Simulation summary

r2SCAN gives the cubic LaAgZn₂ (110) surface in No. 225 (t_film = 4.8 Å) a density of states within about 0.2 eV of the Fermi energy of 0.550 states/eV per atom.

HSE06 predicts that Ta substituting for Mo in W7Mo in R-3m (1 in 4) has a density of states within about 0.4 eV of the Fermi energy of 0.322 states/eV per atom.

HSE06 gives the (11-20) surface of Pt2Zn4AlSi in P-6m2 (4.2 Å film) a density of states within about 0.2 eV of the Fermi energy of 0.347 states/eV per atom.

PET-MAD-S 1.6 (machine-learned potential) gives Pt3Cu4 in R3 a bulk modulus B of 175 GPa.